Calculated properties

monoclinic InSe (space group C2/m)
functional: r2SCAN+rVV10
hole effective mass at 29 degrees from the crystallographic c direction: 0.18 m0
hole effective mass along [010]: 0.39 m0
hole eff. mass (29° from bc-plane normal): 1.1 m0
observed: InSe (hexagonal): hole mass = 0.5 m_e (in the basal plane)

Ca2ZrMoO6 (space group P-1)
functional: r2SCAN+U
G-modulus: 82.3 GPa
Young modulus: 213 GPa
Poisson's ratio ν: 0.29
theoretical density: 4.78 g/cm^3
bulk modulus of elasticity: 171 GPa
universal elastic anisotropy (AU): 0.39